Calculated properties

Formula & Case & Functional & Remark & avg. out-of-plane polar cation–anion offset (bulk) [Å] \\
\hline
shorted capacitor of wurtzite Al0.67Sc0.33N (0001) on Pt(111) and under Ti(0001) & 8 cation planes thick, ordered alloy with zigzag chains of the rarer cation, fcc Pt and hcp Ti strained to fit the film, single domain, polarized toward the top interface & r2SCAN+rVV10 & not checked against measurements & 0.50 \\
wurtzite-structured Al$_{0.67}$Sc$_{0.33}$N(0001) thin film with cobalt (0001) top and bottom electrodes shorted together & monodomain film with 8 cation planes and abrupt contacts, chemically ordered with the minority cation in zigzag chains, lattice mismatch taken up by straining the hcp Co & r2SCAN+rVV10 & not checked against measurements & 0.50 \\
wurtzite Al$_{0.75}$Y$_{0.25}$N(0001) film sandwiched between two W(110) electrodes under short-circuit boundary conditions & 8 cation planes, ordered alloy with the minority cation along zigzag chains, strained bcc W electrodes (film lattice), single ferroelectric domain & r2SCAN+rVV10 & not checked against measurements & 0.57 \\
a shorted capacitor of wurtzite Al0.86B0.14N (0001) between MoSi2(110) electrodes & 8 cation planes thick, ordered alloy with zigzag chains of the rarer cation, tetragonal MoSi2 strained to fit the film, abrupt single-domain model & r2SCAN+rVV10 & not checked against measurements & 0.56 \\
shorted metal-ferroelectric-metal structure of Pca2_1 Hf$_{0.5}$Zr$_{0.5}$O$_2$(001) with Ti-terminated TiN(111) as top and bottom electrodes & 8 cation planes thick, ordered alloy, rock-salt TiN strained to fit the film, single domain, polarization counted from cubic fluorite, with Al in place of all the outermost cations and 1/2 O removed for each outermost cation at its top interface, polarized toward the top interface & r2SCAN+rVV10 & not checked against measurements & 0.29 \\